DFT results

OFR2 gives scandium ruthenium arsenide (ScRu2As2) (I4/mmm) an electronic DOS in a window of about ±0.2 eV centered on the Fermi energy of 0.436 states/eV per atom.
DFT-LDA gives intermetallic Cr3Ni2 (P4/mmm) (remark: doubtful: it relaxed to a cell whose proportions differ from the given one's by over 8%) a single-crystal elastic constant C44 of 97.61 GPa, a maximum spin magnetic moment on a single atom of 0.760 μB, a magnetocrystalline anisotropy K per atom (K > 0 for an easy axis) of -0.012 meV atom⁻¹, a MCA energy density (+ easy axis, − easy plane) of -0.182 MJ/m³ and an orbital moment m_orb of the most strongly magnetic element of 0.002 μB.
r2SCAN+D3(BJ) gives carbon disulfide (CS2) (Pbcn) a V/N of 26 Å³ per atom.
HSE06+D3(BJ) gives VS2H (R3m) (on the lattice of NbS2H) a computed minimum direct band gap of 1.646 eV, a Voigt–Reuss–Hill shear modulus of 28.38 GPa, an E_VRH of 66.12 GPa, a single-crystal elastic constant C11 of 133.7 GPa, a single-crystal elastic constant C12 of 55.68 GPa and a single-crystal elastic constant C13 of -2.05 GPa.
rev-vdW-DF2 gives molybdenum disulfide (MoS2) (Pa-3) (at 2 GPa) an electronic DOS in a window of about ±0.4 eV centered on the Fermi energy of 0.777 states/eV per atom, a maximum spin magnetic moment on a single atom of 1.134 μB and an enthalpy relative to the 1T phase of 303.1 meV atom⁻¹.
AM05 predicts that calcium indium iodide (CaInI3) (R3m) has a V/N of 48 Å³ per atom.
r2SCAN meta-GGA gives Sc3CoIn (P63/mmc) (-2.4% uniaxial strain along [1-100], other dimensions held) an electronic DOS in a window of about ±0.2 eV centered on the Fermi energy of 0.853 states/eV per atom, a strain energy per atom of 4.462 meV atom⁻¹ and a stress along the uniaxial loading direction (positive for tension) of -2.801 GPa.
DFT-LDA gives lead mercury telluride (Pb3HgTe4) (P4/mmm) a formation energy of -0.3 eV per atom.
PET-OMat-S (machine-learned potential) gives Sn3Pb4SeTe6 (C2/m) a V/N of 34 Å³ per atom.
PBEsol+SOC predicts that uranium germanide (UGe3) (Pm-3m) has an electronic DOS in a window of about ±0.2 eV centered on the Fermi energy of 1.201 states/eV per atom.
DFT (PBEsol) gives calcium technetium fluoride (CaTcF6) (P312) a formation energy of -2.7 eV per atom.
SevenNet-l3i5 (machine-learned potential) predicts that Ga2AsSb (P3m1) has a V/N of 27 Å³ per atom.
LAK predicts that Sr2TeSe2 (I4/mmm) (at 1 GPa) has an orientationally averaged effective hole mass (harmonic average) of 0.604 m_0.
DFT-LDA predicts that InSc3STe5 (Cm) (remark: doubtful: it includes the strain energy of another functional's geometry) has a formation energy of -1.0 eV per atom.
HSEsol gives GeTiO3 (P4mm) a computed minimum direct band gap of 4.021 eV and an orientationally averaged effective hole mass (harmonic average) of 0.653 m_0.
r2SCAN+SOC predicts that Hf6CuTeSe (P-6) has a formation energy of -0.5 eV per atom.